## Cu1 F6 Ni1 Tl2 in P4/mmm, tetragonal
LDA results
remark: not the ground state
density of states within about 0.4 eV of the Fermi level: 0.528 states/eV per atom
spin polarisation near the Fermi level: -35.69 %
largest spin moment on one atom: 1.548 μB

## Al2 Ba2 Ca1 Pt7 in R-3m, rhombohedral, neutral Al vacancy (V_{Al}), 48-atom cell, from the pure elements
PBEsol results
remark: doubtful: it relaxed to a cell whose proportions differ from the given one's by over 8%
formation energy: 2.69 eV

## Al3N2As in P63mc, neutral H interstitial, 48-atom cell
EV93 results
density of states within about 0.4 eV of the Fermi level: 0.072 states/eV per atom

## C3 Hf8 N3 S2 in P-3m1, trigonal, neutral N vacancy (V_{N}) (site 1 of 2), 48-atom cell
r2SCAN results
mean outward shift of the defect site's first shell of neighbours: 0.012 Å
largest shift of a host atom: 0.052 Å

## ordered Ti₂Ge₀.₅Si₀.₅ (101) surface in P4/mcc, tetragonal, 7.7 Å film
PBEsol results
work function: 3.71 eV

## Ni1 Ta1 V2 in Ama2, orthorhombic
HSE06 results
remark: doubtful: it includes the strain energy of another functional's geometry
formation energy: -0.07 eV/atom

## Ag1 Pd2 Zn6 (10-10) surface in P-62m, hexagonal, 12.8 Å film
PBEsol results
density of states within about 0.2 eV of the Fermi level: 0.313 states/eV per atom

## Ag1 In4 La5 (101) surface in P4/mmm, tetragonal, 10.9 Å film
r2SCAN results
surface energy: 1.07 J/m2

## Ba7Al4Ge9 in Fmm2, neutral Ba vacancy (13-fold site), 40-atom cell
HSE06 results
density of states within about 0.4 eV of the Fermi level: 0.229 states/eV per atom

## ordered MgAcGeI₀.₂₅Br₀.₇₅ in Pm, monoclinic
rev-vdW-DF2 results
formation energy: -1.15 eV/atom

## Y2OsNiGe4 in Pm
HSE06 results
remark: doubtful: this method may have relaxed the cell to another structure than the given one
density of states within about 0.4 eV of the Fermi level: 0.366 states/eV per atom

## C14 YbOs₂, Ta-for-Yb substitution (Ta_{Yb}), 1 in 12
r2SCAN results
remark: doubtful
density of states within about 0.4 eV of the Fermi level: 2.797 states/eV per atom

## Au2 Nb1 (10-10) surface in P6/mmm, hexagonal, 16.0 Å film
HSE06 results
computed band gap: 0.00 eV

## CsHgBiF6 in P312, (11-20) surface, 12.5 Å film
PBEsol results
electron affinity: 3.24 eV

## Ag1 Al4 Cu2 Ir1 in P3m1, trigonal, neutral O in an interstitial position (Oᵢ), 32-atom cell, from the pure elements
PBEsol results
formation energy: -2.39 eV

## orthorhombic La₂CuO₄, Co-for-Cu substitution (Co_{Cu}), 1 in 4
r2SCAN results
spin polarisation near the Fermi level: -33.73 %
net spin moment of the cell: 2 μB
largest spin moment on one atom: 2.355 μB